Computed values

Calculations on an ordered alloy with C substituting for 1 of 8 Ga atoms in gallium arsenide (GaAs) (F4̄3m, cubic) (electrically neutral F4̄3m cell of Ga₇CAs₈, shear loading along [112̄] on (111), fully relaxed apart from the imposed shear) with r2SCAN meta-GGA yield a length of the most stretched Ga–As bond at 17.5% shear strain of 2.521 angstrom, a length of the most stretched Ga–As bond at 21% shear strain of 2.537 angstrom, a length of the most stretched Ga–As bond at 24.5% shear strain of 2.561 angstrom, a length of the most stretched Ga–As bond at 28% shear strain of 2.598 angstrom, a length of the most stretched Ga–As bond at 31.5% shear strain of 2.647 angstrom and a length of the most stretched Ga–As bond at 35% shear strain of 2.720 angstrom.